Calculated properties

| Compound | Case | Method | Remark | Result |
|---|---|---|---|---|
| amorphous phase of InGaZnO$_4$ (3 K/ps quench) | H atom (neighbours Zn at 1.68 Å (which has 4 O), Ga at 2.11 Å (5 O); nearest O at 2.34 and 2.36 Å) with the most spin in its sphere at interstitial H (charge 0; as H on metal; nearest metals Zn at 1.7 Å, Ga at 2.1 Å, Ga at 2.6 Å, In at 2.9 Å and In at 3.3 Å) | LAK on r²SCAN geometries | a learned potential made the glass; the structure isn't a minimum in HSE06; this form is never the stable one in HSE06 | s-orbital spin population in the atom's PAW sphere 0.205 electrons |
| a-InGaO (In:Ga = 1:1) | Ga atom (neighbours O at 1.82, 1.85, 1.88 and 1.94 Å; nearest metal Ga at 2.94 Å; 4.19 Å from the defect) at interstitial H (charge 0; as H on metal; nearest metals Ga at 1.9 Å, Ga at 2.5 Å, In at 2.7 Å, Ga at 2.7 Å and In at 2.7 Å) | r2SCAN | a learned potential made the glass; this form is never the stable one in HSE06 | s-orbital spin population in the atom's PAW sphere 0.003 electrons; p-orbital spin population in the atom's PAW sphere 0.004 electrons; on-site d spin population (PAW sphere) 0.001 electrons |
| a-InZnO (In:Zn = 1:3) | H atom (neighbours In at 1.83 Å (which has 4 O), Zn at 1.86 Å (3 O); nearest O at 2.56 and 2.76 Å) at an O vacancy holding two H (charge +1; as two H on metals; the missing O was bonded to 1 In and 3 Zn; nearest metals In at 1.9 Å, Zn at 2.1 Å, Zn at 2.2 Å, Zn at 2.4 Å and In at 3.3 Å) | LAK on r²SCAN geometries | a learned potential made the glass; the structure isn't a minimum in HSE06; this form is never the stable one in HSE06 | s-orbital spin population in the atom's PAW sphere 0.002 electrons |
| amorphous In-Ga-Zn oxide (In:Ga:Zn = 1:2:1) | Zn atom (neighbours O at 1.92, 2.01, 2.05 and 2.14 Å; nearest metal Ga at 2.82 Å; 1.84 Å from the defect) at an O vacancy (charge +1; the missing O was bonded to 1 In and 2 Zn; nearest metals Zn at 1.8 Å, In at 1.8 Å, Zn at 1.9 Å, Ga at 3.5 Å and Ga at 3.7 Å) | r2SCAN | a learned potential made the glass; this form is never the stable one in HSE06 | s-orbital spin population in the atom's PAW sphere 0.012 electrons; p-orbital spin population in the atom's PAW sphere 0.011 electrons; on-site d spin population (PAW sphere) 0.011 electrons |
| amorphous Ga-Zn oxide (Ga:Zn = 5:1) | Ga atom (neighbours O at 1.85, 1.91 and 1.92 Å; nearest metal Zn at 2.86 Å; 1.73 Å from the defect) with the most spin in its sphere at an O vacancy holding two H (charge +1; as H2; the missing O was bonded to 3 Ga; nearest metals Ga at 1.7 Å, Ga at 2.6 Å, Ga at 2.8 Å, Ga at 2.9 Å and Ga at 3.4 Å) | HSE06 on r²SCAN geometries | a learned potential made the glass; this form is never the stable one in HSE06 | s-orbital spin population in the atom's PAW sphere 0.212 electrons; p-orbital spin population in the atom's PAW sphere 0.138 electrons; on-site d spin population (PAW sphere) 0.001 electrons |
| a-GaZnO (Ga:Zn = 1:1) | O atom (neighbours Ga at 1.84 Å (which has 4 O), Zn at 2.05 Å (4 O), Ga at 2.06 Å (5 O), Ga at 2.29 Å (5 O); 2.44 Å from the defect) at interstitial H (charge 0; as H on metal; nearest metals Zn at 1.8 Å, Ga at 2.6 Å, Ga at 2.7 Å, Ga at 2.8 Å and Ga at 2.9 Å) | LAK on r²SCAN geometries | a learned potential made the glass; this form is never the stable one in HSE06 | s-orbital spin population in the atom's PAW sphere 0.005 electrons; p-orbital spin population in the atom's PAW sphere 0.109 electrons |
| a-InGaO (In:Ga = 1:5) | In atom (neighbours O at 2.13, 2.16, 2.20, 2.25 and 2.39 Å; nearest metal Ga at 3.00 Å; 2.0 Å from the defect) with the most spin in its sphere at an O vacancy (charge +1; the missing O was bonded to 1 In and 2 Ga; nearest metals In at 2.0 Å, Ga at 2.0 Å, Ga at 3.1 Å, Ga at 3.1 Å and Ga at 3.5 Å) | HSE06 on r²SCAN geometries | a learned potential made the glass; this form is never the stable one in HSE06 | s-orbital spin population in the atom's PAW sphere 0.114 electrons; p-orbital spin population in the atom's PAW sphere 0.053 electrons; on-site d spin population (PAW sphere) 0.009 electrons |
| amorphous In-Ga-Zn oxide (In:Ga:Zn = 3:1:1) | O atom (neighbours In at 2.07 Å (which has 4 O), In at 2.22 Å (5 O), In at 2.25 Å (6 O), In at 2.35 Å (6 O); 2.72 Å from the defect) at an O vacancy (charge +1; the missing O was bonded to 3 In; nearest metals In at 2.1 Å, In at 2.1 Å, In at 2.1 Å, Ga at 3.5 Å and In at 3.8 Å) | LAK on r²SCAN geometries | a learned potential made the glass; this form is never the stable one in HSE06 | s-orbital spin population in the atom's PAW sphere 0.007 electrons; p-orbital spin population in the atom's PAW sphere 0.078 electrons |
| In-Ga-Zn oxide (amorphous, 2:1:2 metal atomic ratio) | In atom (neighbours O at 2.04, 2.13, 2.14, 2.17 and 2.33 Å; nearest metal Ga at 3.22 Å; 5.02 Å from the defect) at an O vacancy (charge +1; the missing O was bonded to 1 In and 2 Ga; nearest metals Ga at 1.7 Å, Ga at 1.9 Å, In at 2.6 Å, Ga at 3.1 Å and Zn at 3.4 Å) | LAK on r²SCAN geometries | a learned potential made the glass; this form is never the stable one in HSE06 | s-orbital spin population in the atom's PAW sphere 0.002 electrons; p-orbital spin population in the atom's PAW sphere 0.003 electrons; on-site d spin population (PAW sphere) 0.001 electrons |
| a-InZnO (In:Zn = 1:1) | O atom (neighbours Zn at 1.97 Å (which has 4 O), In at 2.05 Å (5 O), In at 2.11 Å (6 O); 2.39 Å from the defect) at interstitial H (charge 0; as H on metal; nearest metals Zn at 1.8 Å, Zn at 1.8 Å, In at 2.9 Å, In at 3.0 Å and Zn at 3.2 Å) | LAK on r²SCAN geometries | a learned potential made the glass; the structure isn't a minimum in HSE06; this form is never the stable one in HSE06 | s-orbital spin population in the atom's PAW sphere 0.004 electrons; p-orbital spin population in the atom's PAW sphere 0.129 electrons |
| In-Ga-Zn oxide (amorphous, 4:1:1 metal atomic ratio) | In atom (neighbours O at 2.07, 2.12, 2.13, 2.13 and 2.32 Å; nearest metal Zn at 3.10 Å; 4.06 Å from the defect) at an O vacancy (charge +1; the missing O was bonded to 2 In and 1 Ga; nearest metals In at 1.9 Å, In at 2.0 Å, Ga at 2.8 Å, In at 3.2 Å and In at 4.0 Å) | r2SCAN | a learned potential made the glass; it may ionize in a larger cell; this form is never the stable one in HSE06 | s-orbital spin population in the atom's PAW sphere 0.004 electrons; p-orbital spin population in the atom's PAW sphere 0.002 electrons; on-site d spin population (PAW sphere) 0.001 electrons |
| In-Ga-Zn oxide (amorphous, 2:3:1 metal atomic ratio) | Ga atom (neighbours O at 1.87, 1.89 and 1.91 Å; nearest metal Ga at 3.12 Å; 1.83 Å from the defect) with the most spin in its sphere at an O vacancy (charge +1; the missing O was bonded to 2 In and 2 Ga; nearest metals Ga at 1.8 Å, Ga at 2.1 Å, In at 2.2 Å, In at 2.5 Å and Zn at 3.3 Å) | HSE06 on r²SCAN geometries | a learned potential made the glass; this form is never the stable one in HSE06 | s-orbital spin population in the atom's PAW sphere 0.117 electrons; p-orbital spin population in the atom's PAW sphere 0.086 electrons; on-site d spin population (PAW sphere) 0.006 electrons |
| a-Ga$_2$O$_3$ | H atom (neighbours Ga at 1.62 Å (which has 4 O), Ga at 2.13 Å (3 O); nearest O at 2.60 and 2.74 Å) at an O vacancy holding one H (charge 0; as H on metal; the missing O was bonded to 3 Ga; nearest metals Ga at 1.8 Å, Ga at 2.0 Å, Ga at 2.2 Å, Ga at 3.2 Å and Ga at 3.3 Å) | LAK on r²SCAN geometries | a learned potential made the glass; this form is never the stable one in HSE06 | s-orbital spin population in the atom's PAW sphere 0.008 electrons |
| a-InGaO (In:Ga = 1:2) | H atom (neighbours In at 2.05 Å (which has 6 O), In at 2.19 Å (5 O); nearest O at 1.81 and 2.40 Å) at an O vacancy holding two H (charge +1; as two H on metals; the missing O was bonded to 1 In and 2 Ga; nearest metals Ga at 1.8 Å, In at 2.4 Å, In at 3.1 Å, Ga at 3.3 Å and Ga at 3.4 Å) | HSE06 on r²SCAN geometries | a learned potential made the glass; this form is never the stable one in HSE06 | s-orbital spin population in the atom's PAW sphere 0.198 electrons |
| amorphous In-Zn oxide (In:Zn = 2:1) | Zn atom (neighbours O at 1.97, 1.97, 1.98, 2.17 and 2.27 Å; nearest metal Zn at 2.99 Å; 2.39 Å from the defect) at interstitial H (charge 0; as H on metal; nearest metals Zn at 1.7 Å, Zn at 2.4 Å, In at 2.8 Å, In at 3.1 Å and Zn at 3.2 Å) | r2SCAN | a learned potential made the glass; the structure isn't a minimum in HSE06; this form is never the stable one in HSE06 | s-orbital spin population in the atom's PAW sphere -0.003 electrons; p-orbital spin population in the atom's PAW sphere -0.003 electrons; on-site d spin population (PAW sphere) 0.004 electrons |
| In-Ga-Zn oxide (amorphous, 2:1:1 metal atomic ratio) | In atom (neighbours O at 2.11, 2.13, 2.15, 2.28, 2.29 and 2.48 Å; H at 2.03 Å; nearest metal Zn at 2.87 Å; 2.03 Å from the defect) at an O vacancy holding one H (charge 0; as H on metal; the missing O was bonded to 3 In and 1 Zn; nearest metals In at 1.8 Å, Zn at 2.1 Å, In at 2.2 Å, In at 2.4 Å and Ga at 3.3 Å) | LAK on r²SCAN geometries | a learned potential made the glass; it may ionize in a larger cell; this form is never the stable one in HSE06 | s-orbital spin population in the atom's PAW sphere 0.002 electrons; p-orbital spin population in the atom's PAW sphere 0.006 electrons; on-site d spin population (PAW sphere) 0.003 electrons |
| a-InZnO (In:Zn = 1:5) | O atom (neighbours In at 2.12 Å (which has 4 O), In at 2.13 Å (6 O), In at 2.15 Å (5 O); 2.91 Å from the defect) at an O vacancy (charge +1; the missing O was bonded to 1 In and 3 Zn; nearest metals Zn at 2.0 Å, In at 2.0 Å, Zn at 2.3 Å, Zn at 2.4 Å and Zn at 3.6 Å) | HSE06 on r²SCAN geometries | a learned potential made the glass; this form is never the stable one in HSE06 | s-orbital spin population in the atom's PAW sphere 0.005 electrons; p-orbital spin population in the atom's PAW sphere 0.070 electrons |
| In-Ga-Zn oxide (amorphous, 1:1:2 metal atomic ratio) | In atom (neighbours O at 2.05, 2.13, 2.13, 2.14 and 2.21 Å; nearest metal In at 3.04 Å; 5.75 Å from the defect) at an O vacancy holding two H (charge +1; as H2; the missing O was bonded to 2 In and 2 Zn; nearest metals In at 2.1 Å, Zn at 2.3 Å, In at 2.6 Å, Zn at 3.0 Å and Ga at 3.4 Å) | r2SCAN | a learned potential made the glass; it may ionize in a larger cell; this form is never the stable one in HSE06 | s-orbital spin population in the atom's PAW sphere 0.004 electrons; p-orbital spin population in the atom's PAW sphere 0.001 electrons; on-site d spin population (PAW sphere) 0.001 electrons |
| In-Ga-Zn oxide (amorphous, 5:1:3 metal atomic ratio) | Zn atom (neighbours O at 1.94, 2.01 and 2.14 Å; nearest metal Ga at 2.87 Å; 2.02 Å from the defect) with the most spin in its sphere at an O vacancy (charge +1; the missing O was bonded to 2 In and 2 Zn; nearest metals Zn at 2.0 Å, Zn at 2.0 Å, In at 2.5 Å, In at 2.7 Å and Zn at 2.8 Å) | HSE06 on r²SCAN geometries | a learned potential made the glass; it may ionize in a larger cell; this form is never the stable one in HSE06 | s-orbital spin population in the atom's PAW sphere 0.082 electrons; p-orbital spin population in the atom's PAW sphere 0.049 electrons; on-site d spin population (PAW sphere) 0.000 electrons |
| a-InZnO (In:Zn = 1:2) | Zn atom (neighbours O at 1.85, 1.97 and 1.99 Å; nearest metal Zn at 2.85 Å; 2.02 Å from the defect) at an O vacancy (charge +1; the missing O was bonded to 2 In and 2 Zn; nearest metals In at 1.8 Å, Zn at 2.0 Å, In at 2.6 Å, Zn at 3.0 Å and Zn at 3.0 Å) | LAK on r²SCAN geometries | a learned potential made the glass; this form is never the stable one in HSE06 | s-orbital spin population in the atom's PAW sphere 0.020 electrons; p-orbital spin population in the atom's PAW sphere 0.032 electrons; on-site d spin population (PAW sphere) 0.012 electrons |
| amorphous In-Ga-Zn oxide (In:Ga:Zn = 1:3:6) | In atom (neighbours O at 2.17, 2.17, 2.18, 2.19, 2.25 and 2.25 Å; nearest metal Zn at 2.98 Å; 4.71 Å from the defect) at an O vacancy (charge +1; the missing O was bonded to 4 Zn; nearest metals Zn at 1.9 Å, Zn at 2.0 Å, Zn at 2.3 Å, Zn at 2.5 Å and Zn at 2.6 Å) | r2SCAN | a learned potential made the glass; it may ionize in a larger cell; this form is never the stable one in HSE06 | s-orbital spin population in the atom's PAW sphere 0.004 electrons; p-orbital spin population in the atom's PAW sphere 0.000 electrons; on-site d spin population (PAW sphere) 0.000 electrons |
| a-GaZnO (Ga:Zn = 1:2) | Ga atom (neighbours O at 1.82, 1.87 and 1.90 Å; nearest metal Zn at 2.74 Å; 2.55 Å from the defect) with the most spin in its sphere at interstitial H (charge 0; as a hydroxyl; nearest metals Ga at 2.4 Å, Zn at 2.5 Å, Ga at 2.6 Å, Zn at 2.7 Å and Zn at 2.8 Å) | HSE06 on r²SCAN geometries | a learned potential made the glass; this form is never the stable one in HSE06 | s-orbital spin population in the atom's PAW sphere 0.096 electrons; p-orbital spin population in the atom's PAW sphere 0.100 electrons; on-site d spin population (PAW sphere) 0.014 electrons |
| In-Ga-Zn oxide (amorphous, 2:1:3 metal atomic ratio) | O atom (neighbours Zn at 1.93 Å (which has 4 O), Zn at 2.01 Å (4 O), In at 2.13 Å (6 O), Zn at 2.14 Å (4 O); H at 2.17 Å; 2.17 Å from the defect) with the most spin in its sphere at interstitial H (charge 0; as H on metal; nearest metals Zn at 1.6 Å, Zn at 1.7 Å, Zn at 1.9 Å, Zn at 3.2 Å and Zn at 3.2 Å) | LAK on r²SCAN geometries | a learned potential made the glass; the structure isn't a minimum in HSE06; this form is never the stable one in HSE06 | s-orbital spin population in the atom's PAW sphere 0.007 electrons; p-orbital spin population in the atom's PAW sphere 0.151 electrons |
| a-GaZnO (Ga:Zn = 1:5) | O atom (neighbours Ga at 1.81 Å (which has 4 O), Zn at 1.91 Å (3 O), Zn at 1.95 Å (4 O); 5.72 Å from the defect) at an O vacancy holding one H (charge 0; as H on metal; the missing O was bonded to 4 Zn; nearest metals Zn at 1.8 Å, Zn at 1.8 Å, Zn at 2.2 Å, Zn at 2.7 Å and Zn at 3.3 Å) | r2SCAN | a learned potential made the glass; it may ionize in a larger cell; this form is never the stable one in HSE06 | s-orbital spin population in the atom's PAW sphere 0.002 electrons; p-orbital spin population in the atom's PAW sphere 0.038 electrons |